Computed values

Within HSE06 at r²SCAN's lattice, C_Si-Zn_Si in diamond cubic silicon (charge -2, C3v symmetry, local vibrational mode: the only one, 2-fold degenerate) is found to have a harmonic vibrational frequency (64-site supercell, single k-point) of 692 1/cm.
Within r²SCAN+rVV10, a surface Ta atom (bonded to 5 N, and to O and C of the adsorbate; 0.6 Å below the adsorbate-free surface's top heavy atom; one of 2 alike) beside intact adsorbed Mo(CO)6 on clean c-TaN(100) with a distorted structure (coverage 0.65 × 10¹⁴ cm⁻²) (remark: the thin slab distorts; the surface is metastable, as it has a lower form) is found to have a smallest bond length d(Ta–N) of 2.21 Å, a maximum bond distance r_max(Ta–N) of 2.28 Å, a length of the Ta-O bond to the adsorbed species of 2.10 Å and a length of the Ta-C bond to the adsorbed species of 2.47 Å.
H on N's site in beta-Si3N4 (space group P63/m) (2c (on the threefold axis) N site, charge +2, no free-carrier scattering, 1e20 defects/cm³) was studied in r²SCAN + T-matrix and Boltzmann transport (remark: this method missed its lab check on dopants that give free carriers; the defect's scattering is probably a little low; this method makes the pure crystal's conductivity far too high; rough, as a distortion around the defect is nearly unstable), where its phonon thermal conductivity normal to the c-axis at 300 K equals 74.8 W/m-K and its κ_L ∥ c at 300 K equals 151 W/m-K.
Within one-shot HSE06 on r²SCAN+rVV10 orbitals and geometries, a free-standing (010) film of 6 cation layers cut from non-polar orthorhombic (Pbcn) HfO2 (indexed on a 4.9 × 5.7 × 5.2 Å cell, bare) (remark: not checked against measurements) is found to have a surface energy γ (mean of both faces) of 1.42 J/m^2, a total energy relative to the bulk m-phase (P21/c) of 440.9 meV per cation and an E(parent bulk) − E(monoclinic P21/c bulk) of 65.4 meV per cation.
A C atom (in C9H24HfN3; bonded to 3 H and N; one of 3 alike) of the adsorbed product of the step Hf(NEtMe)4 → Hf(NEtMe)3* + NEtMe* on bare Ge(100) in the p(2×2) buckled-dimer reconstruction (coverage 0.78 × 10¹⁴ cm⁻²) was studied in r²SCAN ΔSCF on r²SCAN+rVV10 geometries (remark: its lab check passed, but had no case like this; the product may have lower forms), where its C 1s BE (vs. E_vac of the adsorbate-free surface, one-point calibration to experiment) equals 290.55 eV.
Within RPBE//rev-vdW-DF2, the decomposition of chemisorbed or physisorbed CH₃C to surface-bound CH₂C and H on Si/Ti-terminated Ti₅Si₃(0001) (remark: not checked against measurements; the program warned about an electronic state; its magnetic state may differ from rev-vdW-DF2's) is found to have a surface reaction energy ΔE, each adsorbate in its own cell of -0.50 eV.
An In atom (bonded to 6 O; 2.61 Å from the defect) at interstitial H (charge -1; as a hydroxyl; nearest metals In at 2.6 Å, In at 2.6 Å, Ga at 2.6 Å, In at 3.0 Å and In at 3.1 Å) in a-InGaZnO (In:Ga:Zn = 2:1:1) was studied in LAK on r²SCAN geometries (remark: such values missed their lab check, which had only other elements; a learned potential made the glass; it may ionize in a larger cell; metals trap two of the electrons, and in HSE06 such forms are almost never as stable as charge +1; includes a lasting rearrangement of the glass), where its ¹¹⁵In quadrupolar coupling constant C_Q equals 193 MHz.
Within rev-vdW-DF2, COOH adsorbed on Ru(0001) precovered with 1.3 PhEt per nm² (1.59 nm² cell, PhEt: ethylbenzene) (remark: this method missed its lab check on clean surfaces; the clean surface's cell may differ in width) is found to have an adsorption energy relative to that on the clean surface (positive = destabilized) of -0.28 eV.
An O atom (bonded to 1 In, 1 Ga and 2 Zn; 3.72 Å from the defect) at an O vacancy holding one H (charge -1; as H on metal; the missing O was bonded to 1 In, 1 Ga and 2 Zn; nearest metals Zn at 1.9 Å, Zn at 2.1 Å, In at 2.7 Å, Ga at 2.7 Å and Zn at 3.1 Å) in amorphous InGaZnO₄ was studied in LAK on r²SCAN geometries (remark: such values missed their lab check; a learned potential made the glass; metals trap two of the electrons, and in HSE06 such forms are almost never as stable as charge +1), where its oxygen-17 quadrupolar coupling C_Q equals 2.41 MHz.
Within scalar-relativistic r²SCAN, an isolated pair of neutral C and Pd atoms (lowest electronic state found, head-on collision, by centre-of-mass energy) (remark: not checked against measurements) is found to have a classical turning point at 1 eV of 1.314 Å, a classical turning point at 3 eV of 1.263 Å, a classical turning point at 10 eV of 1.151 Å, a classical turning point at 30 eV of 0.995 Å, a classical turning point at 100 eV of 0.797 Å and a classical turning point at 300 eV of 0.614 Å.
The etch step (*O)SiF3 + NH3(g) → *OH + SiF3(NH2)(g) (NH3 breaking the last Si-O back bond; once the site has reacted with 2 HF) on amorphous SiO2 with 4.1 OH per nm² (at the Si that starts bonded to F at 1.56, F at 1.57, F at 1.57 and O at 1.60 Å, whose 1.60 Å bond breaks, 1.45 nm² cell) was studied in r²SCAN+rVV10 (remark: not checked against measurements; one patch of a glass that a learned potential made; one site of one small amorphous model; the surface is metastable, as it has a lower form), where its reactant adsorption energy (negative if bound) equals -0.96 eV, its overall reaction energy (isolated reactants to isolated products) equals 0.56 eV, its E(adsorbed products) − E(separated reactants) equals 0.03 eV and its desorption energy E_des of the volatile product equals 0.53 eV.
a regular Si-Si bond near the interface of SiO2 on relaxed Si0.25Ge0.75(001) (0.7 Å into the Si0.25Ge0.75 from interface 2, total charge 0, reaction: Si-Si + H2 → Si-H + H-Si) was studied in r2SCAN (remark: one path at one site in one model; not checked against measurements), where its E_IS relative to neutral site + H₂(g) equals 1.40 eV and its final-state energy, E_FS, with the bare neutral site and H₂ in the gas phase as the energy zero equals 1.01 eV.
Within LAK on r²SCAN geometries, a Ga atom (neighbours O at 1.82, 1.85 and 1.86 Å; nearest metal Zn at 2.97 Å; 2.07 Å from the defect) with the most spin in its sphere at an O vacancy holding two H (charge +1; as one H on metal and a hydroxyl; the missing O was bonded to 2 Ga and 2 Zn; nearest metals Zn at 1.7 Å, Ga at 1.9 Å, Ga at 2.3 Å, Zn at 2.5 Å and Ga at 3.4 Å) in a-InGaZnO (In:Ga:Zn = 1:3:2) (remark: not checked against measurements; a learned potential made the glass; it may ionize in a larger cell; the isotropic part lacks core polarization; this form is never the stable one in HSE06) is found to have an isotropic average Tr(A)/3 of the ⁶⁹Ga hyperfine tensor of 1280 MHz, a gallium-69 principal hyperfine value of least magnitude of 1219 MHz, an intermediate-magnitude ⁶⁹Ga A-tensor principal component of 1220 MHz and a ⁶⁹Ga hyperfine principal value (largest in magnitude) of 1401 MHz.
Within BEEF-vdW on rescaled rev-vdW-DF2 geometries, W in place of one Si atom 1.9 Å below the Co/Si-terminated CoSi2(110) surface (remark: the same calculation in rev-vdW-DF2 missed its lab check on pure metals) is found to have a formation energy of substitutional W on the Si site (referenced to the elemental solids) of 0.88 eV and a seg. energy (ref. like site at depth 3.8 Å, negative favors this site) of -0.21 eV.
an AbA CaC-stacked van der Waals heterostructure of monolayer MoSSe (Se-Mo-S, Se side down) on monolayer WSe₂ (stacking listed bottom to top, anions in uppercase, layers strained to a common in-plane lattice constant) was studied in r²SCAN+rVV10 (remark: not checked against measurements), where its E − E(AbA BcB) equals 0.65 meV per unit cell, its vertical separation between the closest atomic planes of neighboring layers equals 3.302 Å, its ΔV (top vacuum − bottom vacuum) equals -721.0 mV, its interlayer shear mode (SM) frequency for rigid layers equals 15.5 1/cm, its rigid-layer breathing mode frequency equals 27.8 1/cm and its bottom-to-top interlayer electron transfer Δn equals -0.29 ×10¹² cm⁻².
Within RPBE, diffusion of the Si self-interstitial along the coincidence interface of tetragonal MoSi2(110) with bcc Ta(110) (matched at 3:7 surface cells, rotated by 24.7°, Ta strained by 1.4% and -3.1%) (remark: the same calculation in r2SCAN missed its lab check; an idealized interface) is found to have a migration energy barrier in the [-111] direction of 0.99 eV, an in-plane hopping barrier perpendicular to [-111] of 0.99 eV, a lowest-direction migration energy relative to bulk of 0.60 eV and a migration barrier in the easiest direction minus the bulk's, plus the segregation energy of -2.87 eV.